First-principles data

Within HSE06, ordered GaP0.125As0.5Sb0.375 in #8 is found to have a computed widest DOS gap near the Fermi level E_F of 0.721 eV and a computed gap between the highest occupied and lowest unoccupied levels of 0.721 eV. A cobalt atom occupying a germanium lattice site in ilmenite-type MgGeO3 (1 out of 14) was studied in r²SCAN, where its unit-cell parameter a equals 4.950 Å, its cell length c equals 13.74 Å, its average nearest-neighbor distance at the 6-coordinate dopant site equals 1.960 Å and its ΔV/V (per-atom volumes) equals 0.225 %. The (101) facet of BaFe2Si2 in #139 (film thickness 11.4 Å) was studied in HSE06, where its electron work function equals 3.91 eV. Sb substituting for S (4-fold site) in TiVS3 in P21/m (1 in 18) was studied in r2SCAN+SOC (remark: doubtful: it includes the strain energy of another functional's geometry), where its energy of substitution equals 2.69 eV. Within PET-OMat-S (machine-learned potential), Si substituting for As (site 1 of 4) in In5GaAs4Sb2 in P3m1 (1 in 12) is found to have an energy of substitution of 1.19 eV. Within LDA, a (010)-oriented film of TiRu3Al2 (approximately 13 Å thick, {110} in cubic notation, with germanium replacing the outermost aluminum) is found to have a computed band gap of 0.00 eV. ordered Zn0.2Cd0.8Se in #82 was studied in MN12-SX, where its median energy of optical transitions equals 5.875 eV. A sheet of Pt3TeS4Se in R3 (2 layers) was studied in r2SCAN+D3(BJ), where its computed band gap equals 0.68 eV. HfTiSi in #157 was studied in optB88-vdW, where its density of states within about 0.4 eV of the Fermi energy equals 0.684 states/eV per atom. Neutral arsenic on the antimony site (site 1 of 2) in ordered In0.5Ga0.5As0.25Sb0.75 in #38 (32-atom host supercell, chemical potentials taken from the elemental phases) was studied in r²SCAN, where its formation energy equals -0.31 eV. Within SevenNet-l3i5 (machine-learned potential), HfZr3NbN5 in #44 (remark: without LO-TO splitting) is found to have a highest-frequency Γ mode without LO–TO splitting of 511 cm^-1. Within r2SCAN+D3(BJ)-ATM, the (100) facet of ZrTiAg in #129 (film thickness 10.4 Å) is found to have a density of states within about 0.2 eV of the Fermi energy of 1.135 states/eV per atom.